Computed values

Q: What does r2SCAN give for half-Heusler ScNiSb (1 1 0) (8.5 Å thick film)?
A: The ionisation energy is 3.88 eV.